InGaZnO₄ with an amorphous structure, Ga atom (bonded to 4 O; 2.57 Å from the defect) at interstitial H (charge -1; as a hydroxyl; nearest metals Ga at 2.6 Å, Zn at 2.6 Å, Zn at 2.7 Å, In at 3.0 Å and Ga at 3.2 Å) / HSE06 on r2SCAN geometries (remark: such values missed their lab check; a learned potential made the glass; it may ionize in a larger cell; metals trap two of the electrons, and in HSE06 such forms are almost never as stable as charge +1; includes a lasting rearrangement of the glass) / ⁷¹Ga quadrupolar coupling constant C_Q: -15.4 MHz